Calculated properties

compound, symmetry, case, functional, remark, result
hexagonal LiO, P63/mmc, "Co substituting for Li (site 1 of 2), 1 in 36", r2SCAN+rVV10, -, net spin moment of the cell 2 μB; largest spin moment on one atom 1.914 μB
Cs2LiCoC6N6, Fm-3m, "neutral N-on-C antisite, 32-atom cell", PBEsol+SOC, -, "net spin moment of the cell 1 μB; largest spin moment on one atom 0.640 μB; largest orbital moment on one atom, in size 0.038 μB"
Ga₄Al₄As₇Sb, #8, "Ge at the Al position (Ge(Al)) (site 4 of 4), site fraction 1/8", TM, doubtful, net spin moment of the cell 0.078 μB; largest spin moment on one atom 0.011 μB
Hf₄TiSSe₉, -, "neutral Hf monovacancy (V(Hf)) (site 1 of 4) in a sheet, periodic cell with 30 atoms", GGA-PBEsol, "doubtful: the moment doesn't fit the electron count, so bands are partly filled on this k-mesh", net spin moment of the cell 0.667 μB; largest spin moment on one atom 0.295 μB
NaLiS, P4/nmm, "Pb substituting for Na, 12.5% Pb", MGGAC, -, net spin moment of the cell 0.998 μB; largest spin moment on one atom 0.311 μB
tetragonal YOCl, -, "neutral Y monovacancy (V(Y)), periodic cell with 24 atoms", GGA-PBEsol, -, net spin moment of the cell 3 μB; largest spin moment on one atom 0.429 μB
In5Ga3Se5S3, P3m1, "Hg substituting for Ga (site 2 of 3), 11.1% Hg", rVV10, doubtful, net spin moment of the cell 0.103 μB; largest spin moment on one atom 0.009 μB
Ga4TeSe3, Pmn21, "Ge substituting for Ga (site 3 of 4), 1 in 16", r2SCAN+D3(BJ), "doubtful: the moment doesn't fit the electron count, so bands are partly filled on this k-mesh", net spin moment of the cell 0.556 μB; largest spin moment on one atom 0.106 μB
Pt₁₂Ni₃Cu, #123, "Ag at the Pt position (Ag(Pt)) (site 3 of 5), 8.33% Ag-doped", LDA (VWN), doubtful, net spin moment of the cell 2.369 μB
CrGaF₄, #15, "Zn at the Ga position (Zn(Ga)), site fraction 1/6", GGA-PBEsol, -, net spin moment of the cell 19 μB; largest spin moment on one atom 2.696 μB
cubic BaSnO3, Pm-3m, "Sc substituting for Sn, 1 in 8", r²SCAN, doubtful, net spin moment of the cell 0.335 μB; largest spin moment on one atom 0.027 μB
4H-ZnS, #186, "Zr at the Zn position (Zr(Zn)) (site 2 of 2), site fraction 1/16", GGA-PBEsol, "doubtful: the moment doesn't fit the electron count, so bands are partly filled on this k-mesh", net spin moment of the cell 1.889 μB; largest spin moment on one atom 0.828 μB
Ga₅AlN₄As₂, #8, "neutral As monovacancy (V(As)) (next to 2 Al and 2 Ga), periodic cell with 36 atoms", GGA-PBEsol, doubtful, net spin moment of the cell 0.333 μB; largest spin moment on one atom 0.052 μB
Cu₂HgGeS₂Se₂, #5, "Cl at the Se position (Cl(Se)), site fraction 1/8", GGA-PBEsol, "doubtful: the moment doesn't fit the electron count, so bands are partly filled on this k-mesh", net spin moment of the cell 0.586 μB; largest spin moment on one atom 0.092 μB
NaFeO₂, #7, "Co at the Fe position (Co(Fe)), site fraction 1/8", GGA-PBEsol, doubtful: it relaxed to a cell whose proportions differ from the given one's by over 8%, net spin moment of the cell 1 μB; largest spin moment on one atom 3.267 μB
InAl₅P₆, #21, "neutral antisite P on the Al sublattice (P(Al)) (site 2 of 3), periodic cell with 24 atoms", LDA, -, net spin moment of the cell 0.000 μB; largest spin moment on one atom 0.000 μB
CuRh2O4, Fd-3m, "N substituting for O, 1 in 16", r²SCAN, -, net spin moment of the cell 2.929 μB
InAs, -, "Mn at the In position (Mn(In)), 6.25% Mn-doped", GGA-PBEsol, doubtful, net spin moment of the cell 3.996 μB
ScAlTiO₅, #36, "Cl at the O position (Cl(O)) (site 1 of 5), site fraction 1/30", GGA-PBEsol, -, net spin moment of the cell 1 μB; largest spin moment on one atom 0.240 μB
CsBeCl3, C2/m, "Se substituting for Cl (3-fold site), 1 in 18", Hartree-Fock, -, net spin moment of the cell 1 μB; largest spin moment on one atom 0.586 μB
CuSiO3, Pmma, "Ti substituting for Cu, 1 in 6", r2SCAN+rVV10, "not the ground state; doubtful: the moment doesn't fit the electron count, so bands are partly filled on this k-mesh", net spin moment of the cell 4.856 μB; largest spin moment on one atom 0.692 μB
AgBC₄N₄, #215, "Al at the Ag position (Al(Ag)), site fraction 1/4", N12, -, net spin moment of the cell 1.998 μB; largest spin moment on one atom 0.138 μB
YZnGeN₃, #9, "neutral N monovacancy (V(N)) (next to 1 Ge, 2 Y and 1 Zn), periodic cell with 36 atoms", r²SCAN, -, net spin moment of the cell 1 μB; largest spin moment on one atom 0.073 μB
La2MnAuN, P4/mmm, "Co substituting for Mn, 25% Co", HSE, doubtful, net spin moment of the cell 7.39 μB; largest spin moment on one atom 3.924 μB